compound & system & theory & work function [eV] \\
\hline
manganese antimonide (MnSb) & slab model of the (10$\bar{1}$0) surface, thickness of about 10 Å, with substitution of the outermost Sb by As & DFT-PBEsol & 4.7 \\
ThSb2 & (100) film, about 9 Å thick, with Bi for the outermost Sb & DFT (LDA) & 4.9 \\